Calculated properties

## Cs4Ca2Cl4IBr3 (Amm2), -0.5% uniaxial strain along [010]
HSE06 results
calculated band gap: 5.47 eV

## stibnite Sb2S3 (Pnma)
TASK results
calculated band gap: 1.97 eV
measured: band gap 1.7 eV (orthorhombic, 300 K)

## Hf2PtNiGe2 (R3m), on the lattice of Ti2PtNiGe2
HSE06 results
calculated band gap: 1.15 eV

## monoclinic Li₂PbSnS₂Se₂ (P2), P2 ordering, 44% unlike pairs
PBEsol results
calculated band gap: 1.54 eV

## orthorhombic Cu₂ZnZrS₄ (Pmn2₁)
PBEsol results
calculated band gap: 1.22 eV

## CdBe4S3Te2 (Imm2)
HSE06 results
calculated band gap: 1.59 eV

## tetragonal Li₂CdSiS₄ (I4̄2m)
LDA results
calculated band gap: 2.43 eV
measured: Li2CdSiS4 (orthorhombic, Pmn21): band gap 3.76 eV

## NaLi3O4 (P1), P1 order
PBEsol results
remark: doubtful: the cells may differ in a second way, such as a distortion that only some of them made, so their differences needn't come from the stated change
calculated band gap: 2.27 eV